{"compound": "RbAu2PS4", "space_group": "I222", "method": "HISS+SOC", "theoretical smallest direct gap [eV]": 3.106, "hole mass (harmonic mean over directions) [m_e]": 0.685, "shear modulus (Hill average) [GPa]": 7.32, "Young's modulus (Hill average) [GPa]": 19.13, "Poisson's ratio (Hill average)": 0.307, "longitudinal speed of sound in a polycrystal [km/s]": 2.307}